Computed values

Cs$_{8}$Te (I4/m, tetragonal) | r²SCAN | atomic volume 102 Å³/atom
BiNb$_{3}$SbTe$_{5}$ (Fmm2, orthorhombic), (111)-oriented surface | r²SCAN+rVV10 (remark: may be polar) | surface energy 1.0 J/m^2